Calculated properties

crystal	symmetry	system	functional	remark	result
Ba2Cu3	R-3m	-	PBEsol	-	DOS near E_F (about ±0.2 eV) 0.477 states/eV per atom; Hill-averaged shear modulus G_H 15.10 GPa; Young's modulus (Voigt–Reuss–Hill average) 39.38 GPa; c11 55.29 GPa; c12 25.69 GPa; c13 24.31 GPa
Rb2PbI4	C2/m	-	r2SCAN	-	directional harmonic mean hole mass ⟨1/m_h*⟩⁻¹ 1.345 m₀
Al1 N1 Y3	Pm-3m, #221	-	PBEsol	-	atomic volume 21 Å³/atom
Mo3AlGa2Sb3	Fmm2	-	WC	-	DOS near E_F (about ±0.2 eV) 0.163 states/eV per atom
Nb1 O6 Sr2 Ti1	I4/m, #87	in the Sr2AlNbO6 lattice	LDA	-	computed band gap 0.0 eV
Cd2 K2 Li2 S1 Se3	C2, #5	-	r2SCAN	-	atomic volume 25 Å³/atom
Bi1 Br5 Cl1 In1 Rb2	P1, #1	-	PBEsol	doubtful	mean electronic dielectric constant ε_∞ 5.070; mean long-wavelength refractive index 2.252
BaMnCoP2	I-4m2	-	rev-vdW-DF2	-	DOS near E_F (about ±0.4 eV) 0.632 states/eV per atom
Al1 In1 P1 Sb1	R3m, #160	-1.2% biaxial strain parallel to (0001)	r2SCAN	-	ε_zz (z normal to the (0001) plane) 0.615 %
NS	P21/c	at 3 GPa	r2SCAN+D3(BJ)	without LO-TO splitting	highest phonon wavenumber at q = 0 (without LO–TO splitting) 969 cm-1
N4 Sc2 Sn1 Zn1	I-4, #82	-	r2SCAN+D3(BJ)	-	static dielectric constant ε_0 12
Al2 Ga1 P2 Sb1	Imm2, #44	-	PET-OMAD-S+D3(BJ) (machine-learned potential)	-	atomic volume 22 Å³/atom
BaPb2	P-3m1	-	r2SCAN	without LO-TO splitting	highest phonon wavenumber at q = 0 (without LO–TO splitting) 106 cm-1
ordered Sr2Sb0.25As0.75	Amm2, #38	-	MACE-MPA-0 (machine-learned potential)	-	atomic volume 35 Å³/atom
Cu1 La1 Si1	P6_3/mmc, #194	-	r2SCAN	without LO-TO splitting	highest phonon wavenumber at q = 0 (without LO–TO splitting) 282 cm-1
ordered AgGa1.5Al1.5	R32, #155	-	PET-OMAD-S (machine-learned potential)	-	atomic volume 17 Å³/atom